Relaxed structures from a DFT study of these cases:
- a Ge dangling bond (backed by three Ge) with N in place of the Ge near the interface of GeO2 on Ge(001)
- a Ge dangling bond (backed by three Ge) near the interface of GeO2 on Ge(001)

They can include metastable forms and reference structures, such as a clean host or a free molecule. Learned potentials proposed many of the starting structures, and made any amorphous part.

A periodic cell (Ge123H5NO63), relaxed in HSE06:
192
Lattice="11.3532 0 0 0 11.3532 0 0.4811 -0.3806 28.5721" pbc="T T T"
O 5.035 4.821 0.121
H 4.333 9.333 0.102
Ge 9.025 3.659 0.152
O 8.296 2.07 0.263
O 5.83 0.61 0.568
O 3.057 2.923 0.829
O 8.56 8.263 0.824
Ge 2.055 7.516 1.307
Ge 9.75 9.499 1.326
Ge 7.187 1.353 1.437
Ge 1.765 1.823 1.373
Ge 4.237 4.057 1.508
Ge 3.846 9.265 1.534
Ge 7.486 7.127 1.723
N 9.815 4.132 1.774
Ge 11.176 3.029 2.589
Ge 2.923 5.689 2.736
Ge 0.181 8.414 2.65
Ge 8.571 11.168 2.709
Ge 2.909 11.293 2.692
Ge 5.834 2.791 2.855
Ge 8.87 5.401 2.853
Ge 5.726 8.388 2.905
Ge 10.014 1.332 4.047
Ge 1.427 4.258 4.091
Ge 1.472 9.91 4.146
Ge 4.397 1.278 4.157
Ge 10.213 6.968 4.176
Ge 7.158 9.864 4.22
Ge 7.246 4.185 4.262
Ge 4.36 6.938 4.287
Ge 2.899 2.748 5.464
Ge 8.641 8.383 5.511
Ge 11.414 -0.048 5.551
Ge 8.642 2.696 5.59
Ge 2.919 8.454 5.575
Ge 0.177 5.604 5.686
Ge 5.798 5.56 5.675
Ge 5.788 11.277 5.655
Ge 1.515 1.35 6.953
Ge 4.331 4.113 6.994
Ge 10.058 4.144 7.005
Ge 7.238 7.02 7.005
Ge 4.359 9.836 7.017
Ge 10.021 9.834 6.972
Ge 7.226 1.323 7.052
Ge 1.573 7.03 7.069
Ge 2.933 -0.073 8.382
Ge 5.776 2.728 8.43
Ge 11.484 2.742 8.422
Ge 8.636 5.581 8.4
Ge 5.808 8.424 8.425
Ge 11.453 8.434 8.423
Ge 8.629 11.235 8.447
Ge 2.979 5.573 8.452
Ge 4.35 1.31 9.835
Ge 10.081 1.31 9.845
Ge 7.213 4.18 9.812
Ge 10.036 6.991 9.841
Ge 1.548 9.846 9.813
Ge 1.543 4.146 9.867
Ge 4.417 6.989 9.857
Ge 7.204 9.832 9.88
Ge 8.657 2.78 11.209
Ge 2.985 8.44 11.231
Ge 5.739 -0.11 11.263
Ge 11.509 -0.119 11.253
Ge 2.976 2.727 11.29
Ge 5.812 5.555 11.276
Ge 11.462 5.575 11.254
Ge 8.628 8.4 11.286
Ge 7.17 1.393 12.556
Ge 1.561 7.007 12.614
Ge 1.588 1.255 12.7
Ge 4.39 4.157 12.721
Ge 10.067 4.156 12.705
Ge 7.198 6.973 12.707
Ge 4.349 9.833 12.747
Ge 10.1 9.816 12.667
Ge 8.598 -0.031 13.874
Ge 5.822 2.721 14.122
Ge 11.534 2.686 14.06
Ge 2.935 5.606 14.072
Ge 8.646 5.597 14.126
Ge 5.748 8.369 14.133
Ge 11.564 8.391 14.098
Ge 2.957 -0.124 14.253
Ge 7.291 9.857 15.296
Ge 10.037 1.25 15.361
Ge 1.6 4.109 15.474
Ge 7.235 4.162 15.541
Ge 10.156 6.963 15.514
Ge 4.491 1.258 15.623
Ge 4.243 7.021 15.611
Ge 1.535 9.761 15.716
Ge 9.156 8.938 16.542
Ge 10.872 10.762 16.706
Ge 8.926 2.89 16.773
Ge 6.002 -0.225 16.877
Ge 3.313 3.021 16.899
Ge 11.325 5.274 16.852
Ge 5.618 5.451 16.857
O 10.065 4.119 17.285
Ge 2.932 8.391 17.294
O 4.477 4.236 17.476
H 6.888 0.634 17.779
H 0.57 5.678 18.179
O 6.371 6.411 18.151
O 8.439 8.783 18.162
O 10.822 0.115 18.343
O 8.464 2.173 18.327
O 2.545 2.433 18.38
Ge 4.704 9.711 18.379
O 2.1 7.425 18.603
O 3.99 11.068 19.259
O 10.698 7.469 19.382
O 6.775 3.916 19.579
O 5.53 8.719 19.599
Ge 6.364 7.192 19.717
Ge 9.211 8.368 19.664
O 1.109 9.706 19.715
Ge 8.276 3.033 19.824
Ge 0.975 7.974 19.841
Ge 11.085 10.764 19.907
Ge 2.639 2.925 20.049
O 9.669 4.008 20.181
O 3.879 4.124 20.256
O 1.147 3.717 20.438
O 7.963 7.432 20.418
O 9.715 9.828 20.493
Ge 5.52 4.397 20.715
Ge 4.03 0.208 20.915
O 5.627 6.123 20.898
O 11.533 0.691 20.962
O 2.93 1.545 21.072
O 8.072 1.932 21.158
O 5.648 0.702 21.332
Ge 11 3.879 21.296
O 1.258 7.564 21.515
O 3.615 10.186 21.887
Ge 6.611 1.918 22.112
O 10.976 5.38 22.135
O 5.887 3.51 22.175
Ge 11.291 1.087 22.641
O 10.727 2.725 22.56
O 5.796 8.363 22.64
Ge 0.51 6.675 22.835
Ge 4.523 9.462 23.18
O 10.127 -0.016 23.262
O 1.345 1.022 23.665
O 7.008 1.534 23.748
O 3.225 3.107 23.676
O 7.801 6.385 23.845
O 10.559 7.435 23.757
O 1.826 6.209 23.891
Ge 6.22 7.159 23.866
O 4.776 6.134 24.047
H 3.889 3.617 24.146
O 3.317 8.6 24.093
O 5.118 10.797 24.133
Ge 3.276 6.928 24.578
O 8.003 10.386 24.643
Ge 6.627 0.101 24.654
Ge 2.063 2.268 24.655
Ge 9.33 6.668 24.763
Ge 9.597 -0.256 24.91
O 0.787 3.344 25.135
O 6.128 8.242 25.242
O 10.044 5.203 25.419
O 10.561 9.831 25.589
H 9.576 1.01 25.748
O 2.92 1.471 25.948
O 8.829 7.695 26.099
O 6.477 0.647 26.305
Ge 11.277 4.303 26.289
O 3.155 6.778 26.314
O 1.769 10.168 26.527
Ge 7.179 8.006 26.599
Ge 11.577 9.467 26.927
O 0.509 7.753 26.968
Ge 2.711 0.164 27.067
O 6.552 6.511 27.238
O 1.042 5.149 27.33
O 10.601 3.117 27.383
Ge 1.831 6.709 27.477
O 4.241 10.798 27.492
O 6.918 9.428 27.578
Ge 5.979 10.929 27.574
O 8.312 4.393 28.125
O 1.767 0.723 28.421
O 10.834 9.932 28.444
Ge 6.96 5.437 28.556

A periodic cell (Ge123H5NO63, charge +1, net moment 1 μB), relaxed in HSE06:
192
Lattice="11.3532 0 0 0 11.3532 0 0.4811 -0.3806 28.5721" pbc="T T T"
Ge 9.027 3.652 0.137
O 5.034 4.818 0.117
H 4.339 9.321 0.091
O 8.297 2.064 0.255
O 5.83 0.598 0.572
O 3.056 2.922 0.829
O 8.562 8.262 0.823
Ge 2.054 7.512 1.29
Ge 9.752 9.498 1.314
Ge 7.187 1.35 1.424
Ge 1.763 1.819 1.359
Ge 4.238 4.056 1.499
Ge 3.847 9.258 1.52
Ge 7.484 7.122 1.707
N 9.815 4.126 1.764
Ge 11.175 3.028 2.577
Ge 0.185 8.409 2.644
Ge 2.921 5.693 2.731
Ge 8.574 11.168 2.705
Ge 2.911 11.288 2.677
Ge 8.871 5.396 2.838
Ge 5.836 2.787 2.852
Ge 5.727 8.386 2.894
Ge 10.016 1.332 4.037
Ge 4.395 1.274 4.143
Ge 1.425 4.259 4.077
Ge 1.474 9.909 4.134
Ge 10.213 6.963 4.16
Ge 7.157 9.862 4.207
Ge 7.248 4.182 4.251
Ge 4.364 6.937 4.277
Ge 11.414 -0.05 5.546
Ge 2.897 2.749 5.458
Ge 8.643 8.38 5.504
Ge 8.645 2.694 5.588
Ge 2.92 8.455 5.569
Ge 5.788 11.275 5.649
Ge 0.176 5.603 5.682
Ge 5.799 5.557 5.671
Ge 1.514 1.349 6.943
Ge 7.226 1.321 7.042
Ge 4.331 4.111 6.984
Ge 10.06 4.144 6.997
Ge 7.239 7.017 6.996
Ge 4.36 9.834 7.008
Ge 10.022 9.832 6.96
Ge 1.574 7.029 7.058
Ge 2.933 -0.073 8.381
Ge 5.775 2.729 8.431
Ge 11.487 2.74 8.424
Ge 8.638 5.582 8.402
Ge 5.809 8.422 8.423
Ge 11.453 8.435 8.423
Ge 8.632 11.233 8.448
Ge 2.979 5.571 8.452
Ge 4.35 1.309 9.829
Ge 10.081 1.309 9.839
Ge 7.213 4.18 9.807
Ge 10.039 6.992 9.836
Ge 1.547 9.847 9.807
Ge 1.544 4.144 9.862
Ge 4.416 6.99 9.851
Ge 7.204 9.831 9.873
Ge 8.656 2.78 11.216
Ge 2.985 8.441 11.239
Ge 5.74 -0.11 11.269
Ge 11.508 -0.119 11.262
Ge 2.976 2.725 11.299
Ge 5.813 5.558 11.283
Ge 11.465 5.576 11.261
Ge 8.629 8.4 11.293
Ge 7.173 1.389 12.557
Ge 1.564 7.007 12.616
Ge 1.59 1.251 12.703
Ge 4.393 4.156 12.72
Ge 10.068 4.157 12.703
Ge 7.199 6.977 12.708
Ge 4.349 9.835 12.747
Ge 10.106 9.811 12.669
Ge 8.599 -0.035 13.889
Ge 5.824 2.719 14.133
Ge 11.534 2.69 14.073
Ge 2.94 5.606 14.087
Ge 8.648 5.598 14.138
Ge 5.748 8.371 14.145
Ge 11.569 8.389 14.113
Ge 2.958 -0.124 14.268
Ge 7.286 9.86 15.307
Ge 10.038 1.252 15.366
Ge 1.597 4.115 15.48
Ge 7.234 4.165 15.543
Ge 10.154 6.967 15.521
Ge 4.493 1.259 15.63
Ge 4.24 7.029 15.617
Ge 1.536 9.762 15.726
Ge 9.151 8.942 16.558
Ge 10.87 10.768 16.722
Ge 8.922 2.889 16.787
Ge 6 -0.221 16.895
Ge 3.31 3.024 16.915
Ge 11.324 5.278 16.872
Ge 5.621 5.459 16.873
O 10.062 4.121 17.278
Ge 2.932 8.395 17.315
O 4.476 4.242 17.473
H 6.893 0.645 17.784
H 0.567 5.671 18.201
O 6.367 6.424 18.158
O 8.437 8.78 18.172
O 8.457 2.175 18.334
O 10.819 0.121 18.353
O 2.545 2.433 18.388
Ge 4.704 9.717 18.402
O 2.094 7.422 18.604
O 3.99 11.078 19.268
O 10.698 7.469 19.379
O 6.78 3.927 19.584
O 5.536 8.724 19.611
Ge 6.364 7.194 19.733
Ge 9.213 8.366 19.676
O 1.107 9.705 19.701
Ge 8.276 3.037 19.836
Ge 0.971 7.975 19.849
Ge 11.087 10.766 19.918
Ge 2.638 2.928 20.062
O 9.677 4.004 20.173
O 3.886 4.121 20.249
O 1.149 3.729 20.434
O 7.966 7.428 20.427
O 9.718 9.827 20.499
Ge 5.522 4.397 20.724
Ge 4.028 0.214 20.929
O 5.622 6.125 20.905
O 11.537 0.691 20.968
O 2.923 1.547 21.081
O 8.072 1.935 21.167
O 5.647 0.711 21.334
Ge 11.003 3.884 21.298
O 1.256 7.574 21.521
O 3.614 10.185 21.888
Ge 6.611 1.92 22.123
O 10.971 5.392 22.123
O 5.89 3.514 22.183
Ge 11.288 1.09 22.648
O 10.734 2.732 22.561
O 5.794 8.362 22.636
Ge 0.508 6.677 22.839
Ge 4.521 9.46 23.181
O 10.117 -0.007 23.262
O 1.34 1.018 23.673
O 3.232 3.097 23.665
O 7.007 1.536 23.757
O 7.8 6.383 23.842
O 10.558 7.436 23.76
O 1.824 6.205 23.89
Ge 6.219 7.156 23.86
O 4.776 6.13 24.042
H 3.893 3.615 24.131
O 3.315 8.596 24.093
O 5.114 10.797 24.133
Ge 3.276 6.923 24.573
Ge 6.622 0.1 24.658
Ge 2.07 2.267 24.651
O 7.999 10.387 24.651
Ge 9.327 6.666 24.761
Ge 9.592 -0.251 24.911
O 0.802 3.355 25.129
O 6.124 8.24 25.236
O 10.044 5.2 25.416
O 10.558 9.832 25.584
H 9.575 1.012 25.753
O 2.928 1.47 25.945
O 8.827 7.69 26.1
O 6.468 0.645 26.309
Ge 11.278 4.301 26.281
O 3.152 6.771 26.309
O 1.771 10.165 26.523
Ge 7.175 8.005 26.59
Ge 11.577 9.468 26.916
O 0.504 7.753 26.968
Ge 2.71 0.163 27.058
O 6.545 6.509 27.229
O 1.031 5.147 27.337
O 10.604 3.108 27.372
Ge 1.825 6.704 27.462
O 4.234 10.799 27.512
O 6.909 9.42 27.579
Ge 5.973 10.923 27.573
O 8.311 4.387 28.12
O 1.76 0.726 28.411
O 10.839 9.932 28.44
Ge 6.959 5.434 28.538

A periodic cell (Ge123H5NO63, charge -1, net moment 1 μB), relaxed in HSE06:
192
Lattice="11.3532 0 0 0 11.3532 0 0.4811 -0.3806 28.5721" pbc="T T T"
Ge 8.978 3.685 0.134
O 5.036 4.856 0.134
H 4.339 9.299 0.114
O 8.242 2.095 0.236
O 5.816 0.609 0.583
O 3.108 2.918 0.776
O 8.564 8.277 0.815
Ge 2.053 7.497 1.312
Ge 9.755 9.505 1.335
Ge 7.181 1.364 1.444
Ge 1.819 1.845 1.41
Ge 4.245 4.061 1.506
Ge 3.852 9.234 1.551
N 9.766 4.165 1.744
Ge 7.494 7.148 1.74
Ge 11.165 3.039 2.499
Ge 2.911 5.667 2.748
Ge 0.183 8.409 2.657
Ge 8.58 11.181 2.716
Ge 2.934 11.275 2.667
Ge 8.845 5.419 2.834
Ge 5.832 2.797 2.871
Ge 5.729 8.38 2.902
Ge 10.048 1.351 4.031
Ge 1.405 4.215 4.072
Ge 1.49 9.913 4.138
Ge 4.393 1.268 4.16
Ge 10.203 6.961 4.174
Ge 7.16 9.862 4.215
Ge 7.247 4.196 4.269
Ge 4.362 6.928 4.284
Ge 11.414 -0.055 5.543
Ge 2.899 2.747 5.459
Ge 8.646 8.385 5.509
Ge 8.654 2.694 5.577
Ge 2.919 8.446 5.571
Ge 5.797 -0.075 5.655
Ge 5.788 5.549 5.686
Ge 0.184 5.591 5.671
Ge 1.516 1.344 6.946
Ge 7.239 1.324 7.048
Ge 4.326 4.1 7.008
Ge 10.062 4.143 7.002
Ge 7.237 7.017 6.999
Ge 4.363 9.831 7.011
Ge 10.029 9.83 6.975
Ge 1.575 7.018 7.065
Ge 2.934 -0.078 8.377
Ge 5.786 2.723 8.43
Ge 11.489 2.738 8.42
Ge 8.637 5.579 8.397
Ge 5.81 8.421 8.423
Ge 11.457 8.423 8.419
Ge 8.637 11.234 8.446
Ge 2.978 5.567 8.455
Ge 4.355 1.304 9.832
Ge 10.085 1.307 9.847
Ge 7.217 4.174 9.814
Ge 10.04 6.986 9.843
Ge 1.551 9.838 9.81
Ge 1.544 4.142 9.87
Ge 4.416 6.986 9.857
Ge 7.208 9.832 9.877
Ge 8.666 2.781 11.213
Ge 2.989 8.44 11.234
Ge 5.741 -0.115 11.263
Ge 11.514 -0.125 11.252
Ge 2.979 2.719 11.289
Ge 5.814 5.552 11.274
Ge 11.462 5.568 11.259
Ge 8.629 8.395 11.284
Ge 7.174 1.39 12.553
Ge 1.562 7.006 12.614
Ge 1.592 1.249 12.702
Ge 4.392 4.153 12.719
Ge 10.071 4.153 12.716
Ge 7.2 6.97 12.708
Ge 10.102 9.812 12.665
Ge 4.352 9.831 12.752
Ge 8.6 -0.034 13.874
Ge 5.825 2.719 14.119
Ge 11.538 2.681 14.063
Ge 2.936 5.603 14.071
Ge 8.648 5.595 14.13
Ge 5.752 8.367 14.134
Ge 11.564 8.387 14.101
Ge 2.96 -0.126 14.256
Ge 7.294 9.855 15.298
Ge 10.038 1.246 15.364
Ge 1.602 4.107 15.476
Ge 7.237 4.159 15.542
Ge 10.156 6.96 15.519
Ge 4.494 1.258 15.622
Ge 4.245 7.018 15.611
Ge 1.535 9.76 15.719
Ge 9.157 8.938 16.547
Ge 10.873 10.761 16.713
Ge 8.927 2.887 16.775
Ge 3.319 3.022 16.899
Ge 11.326 5.269 16.854
Ge 5.62 5.449 16.858
Ge 6.002 11.127 16.877
O 10.069 4.111 17.294
Ge 2.929 8.385 17.291
O 4.48 4.237 17.487
H 6.885 0.627 17.788
H 0.569 5.672 18.183
O 6.377 6.408 18.154
O 8.436 8.787 18.169
O 8.463 2.171 18.332
O 10.816 0.118 18.352
O 2.554 2.428 18.381
Ge 4.699 9.71 18.375
O 2.1 7.424 18.61
O 3.984 11.062 19.264
O 10.695 7.472 19.385
O 6.769 3.913 19.582
O 5.529 8.719 19.597
Ge 6.363 7.194 19.716
Ge 9.208 8.371 19.668
O 1.106 9.707 19.715
Ge 8.272 3.032 19.826
Ge 0.973 7.976 19.842
Ge 11.083 10.766 19.913
Ge 2.639 2.924 20.048
O 9.661 4.01 20.187
O 3.871 4.13 20.264
O 1.14 3.708 20.428
O 7.961 7.434 20.422
O 9.714 9.828 20.501
Ge 5.515 4.399 20.716
Ge 4.028 0.206 20.918
O 5.625 6.125 20.897
O 11.536 0.687 20.972
O 2.934 1.549 21.076
O 8.068 1.934 21.164
O 5.648 0.706 21.326
Ge 10.999 3.879 21.295
O 1.255 7.573 21.516
O 3.61 10.19 21.895
Ge 6.606 1.919 22.117
O 10.983 5.385 22.122
O 5.881 3.511 22.176
O 10.727 2.726 22.558
O 5.79 8.37 22.639
Ge 11.299 1.091 22.652
Ge 0.508 6.68 22.836
Ge 4.519 9.467 23.19
O 10.132 -0.003 23.279
O 1.363 1.028 23.658
O 3.227 3.121 23.708
O 10.551 7.441 23.744
O 6.998 1.543 23.754
O 7.797 6.392 23.831
O 1.828 6.21 23.88
Ge 6.218 7.168 23.868
O 4.777 6.141 24.045
O 3.316 8.6 24.101
O 5.118 10.809 24.127
H 3.912 3.592 24.191
Ge 3.273 6.926 24.585
O 8.001 10.402 24.641
Ge 6.622 0.111 24.669
Ge 2.064 2.266 24.675
Ge 9.324 6.671 24.755
Ge 9.597 -0.248 24.927
O 0.764 3.323 25.129
O 6.134 8.256 25.238
O 10.042 5.198 25.379
O 10.551 9.83 25.596
H 9.574 1.016 25.766
O 2.921 1.475 25.967
O 8.825 7.691 26.092
O 6.471 0.659 26.315
Ge 11.254 4.293 26.278
O 3.148 6.756 26.312
O 1.754 10.2 26.515
Ge 7.179 8.02 26.604
O 0.522 7.758 26.939
Ge 11.581 9.47 26.93
Ge 2.715 0.168 27.095
O 6.533 6.542 27.249
O 1.02 5.144 27.306
O 10.556 3.115 27.36
Ge 1.822 6.697 27.484
O 4.247 10.77 27.46
O 6.944 9.454 27.565
Ge 5.977 10.935 27.588
O 8.281 4.415 28.055
O 10.842 9.931 28.445
O 1.8 0.713 28.463
Ge 6.963 5.467 28.565

A periodic cell (Ge123H5NO63, charge -2), relaxed in HSE06:
192
Lattice="11.3532 0 0 0 11.3532 0 0.4811 -0.3806 28.5721" pbc="T T T"
Ge 8.906 3.724 0.109
O 5.025 4.906 0.144
H 4.359 9.254 0.123
O 8.175 2.129 0.201
O 5.808 0.599 0.602
O 3.178 2.902 0.725
O 8.57 8.294 0.807
Ge 2.053 7.473 1.32
Ge 9.761 9.516 1.345
Ge 7.177 1.376 1.45
Ge 1.876 1.881 1.447
Ge 4.257 4.067 1.502
Ge 3.859 9.202 1.56
N 9.68 4.214 1.712
Ge 7.493 7.177 1.74
Ge 11.135 3.073 2.39
Ge 2.952 11.253 2.639
Ge 0.187 8.404 2.661
Ge 8.595 11.201 2.724
Ge 8.8 5.444 2.83
Ge 2.898 5.639 2.762
Ge 5.83 2.802 2.885
Ge 5.73 8.376 2.909
Ge 10.091 1.379 4.011
Ge 1.378 4.164 4.045
Ge 1.506 9.912 4.131
Ge 4.387 1.256 4.159
Ge 10.197 6.953 4.171
Ge 7.167 9.868 4.212
Ge 7.243 4.2 4.285
Ge 4.361 6.913 4.283
Ge 11.416 -0.06 5.53
Ge 2.9 2.748 5.451
Ge 8.652 8.388 5.506
Ge 8.671 2.691 5.566
Ge 2.919 8.435 5.568
Ge 5.806 -0.069 5.656
Ge 5.776 5.538 5.702
Ge 0.193 5.573 5.654
Ge 1.52 1.338 6.938
Ge 7.255 1.325 7.046
Ge 4.321 4.083 7.025
Ge 10.066 4.143 7
Ge 7.237 7.016 6.994
Ge 4.368 9.828 7.004
Ge 10.039 9.827 6.976
Ge 1.577 7.004 7.061
Ge 2.935 -0.083 8.371
Ge 5.798 2.716 8.433
Ge 11.493 2.733 8.416
Ge 8.638 5.577 8.396
Ge 5.812 8.419 8.422
Ge 11.461 8.409 8.415
Ge 8.647 11.232 8.444
Ge 2.977 5.559 8.459
Ge 4.36 1.298 9.829
Ge 10.09 1.304 9.848
Ge 7.223 4.168 9.816
Ge 10.045 6.981 9.846
Ge 1.554 9.829 9.806
Ge 1.546 4.136 9.876
Ge 4.415 6.982 9.856
Ge 7.213 9.83 9.875
Ge 8.677 2.781 11.217
Ge 2.994 8.44 11.236
Ge 5.743 -0.121 11.263
Ge 11.519 -0.133 11.251
Ge 2.98 2.709 11.288
Ge 5.815 5.547 11.272
Ge 11.462 5.56 11.265
Ge 8.629 8.389 11.283
Ge 7.179 1.387 12.55
Ge 1.565 7.004 12.615
Ge 1.596 1.24 12.705
Ge 4.393 4.147 12.716
Ge 10.077 4.148 12.729
Ge 7.202 6.964 12.709
Ge 10.103 9.806 12.665
Ge 4.356 9.828 12.758
Ge 8.602 -0.04 13.875
Ge 5.829 2.713 14.117
Ge 11.541 2.671 14.068
Ge 2.938 5.597 14.07
Ge 8.648 5.589 14.133
Ge 5.754 8.361 14.135
Ge 11.564 8.382 14.105
Ge 2.962 -0.134 14.258
Ge 7.296 9.848 15.3
Ge 10.04 1.239 15.368
Ge 1.604 4.102 15.477
Ge 7.239 4.153 15.546
Ge 10.154 6.954 15.523
Ge 4.496 1.254 15.62
Ge 4.247 7.012 15.612
Ge 1.536 9.754 15.725
Ge 9.158 8.933 16.552
Ge 10.873 10.756 16.72
Ge 8.928 2.881 16.778
Ge 3.325 3.021 16.897
Ge 11.326 5.262 16.854
Ge 5.622 5.444 16.86
Ge 6 11.121 16.876
O 10.075 4.098 17.307
Ge 2.925 8.371 17.291
O 4.483 4.234 17.499
H 6.881 0.615 17.796
H 0.571 5.668 18.182
O 6.384 6.399 18.161
O 8.436 8.787 18.177
O 8.463 2.167 18.341
O 10.81 0.119 18.361
O 2.563 2.422 18.383
Ge 4.692 9.704 18.369
O 2.106 7.414 18.626
O 3.977 11.054 19.266
O 10.694 7.466 19.396
O 6.763 3.906 19.589
O 5.527 8.716 19.595
Ge 6.363 7.193 19.717
Ge 9.209 8.37 19.675
O 1.102 9.704 19.709
Ge 8.269 3.03 19.831
Ge 0.973 7.973 19.846
Ge 11.083 10.764 19.919
Ge 2.64 2.925 20.045
O 9.652 4.016 20.197
O 3.861 4.141 20.271
O 1.133 3.698 20.417
O 7.959 7.434 20.43
O 9.716 9.825 20.511
Ge 5.508 4.399 20.72
Ge 4.028 0.204 20.917
O 5.627 6.125 20.901
O 11.544 0.677 20.984
O 2.946 1.556 21.079
O 8.068 1.936 21.173
O 5.651 0.703 21.32
Ge 10.999 3.88 21.294
O 1.255 7.585 21.523
O 3.604 10.196 21.903
Ge 6.602 1.917 22.12
O 10.993 5.39 22.113
O 5.868 3.505 22.177
O 10.729 2.726 22.554
O 5.782 8.379 22.629
Ge 11.312 1.094 22.662
Ge 0.507 6.686 22.838
Ge 4.516 9.473 23.197
O 10.143 0.01 23.3
O 1.392 1.038 23.644
O 10.542 7.45 23.73
O 6.985 1.553 23.76
O 3.207 3.179 23.76
O 7.794 6.403 23.814
O 1.826 6.215 23.879
Ge 6.217 7.18 23.86
O 4.782 6.151 24.041
O 3.316 8.601 24.105
O 5.12 10.822 24.12
H 3.955 3.533 24.247
Ge 3.274 6.924 24.59
O 8.004 10.421 24.645
Ge 6.619 0.121 24.684
Ge 2.061 2.267 24.698
Ge 9.318 6.676 24.746
Ge 9.602 -0.241 24.948
O 0.717 3.274 25.134
O 6.145 8.28 25.219
O 10.044 5.198 25.338
O 10.543 9.824 25.606
H 9.582 1.021 25.79
O 2.928 1.48 25.981
O 8.818 7.686 26.087
O 6.46 0.675 26.323
Ge 11.229 4.285 26.269
O 3.152 6.745 26.311
O 1.74 10.239 26.506
Ge 7.175 8.04 26.598
O 0.541 7.764 26.919
Ge 11.59 9.474 26.936
Ge 2.72 0.179 27.125
O 6.499 6.585 27.249
O 10.505 3.131 27.349
O 1.014 5.137 27.268
O 4.251 10.749 27.438
Ge 1.822 6.685 27.488
O 6.968 9.484 27.544
Ge 5.974 10.946 27.602
O 8.23 4.444 27.972
O 10.854 9.934 28.449
O 1.835 0.716 28.503
Ge 6.953 5.506 28.558
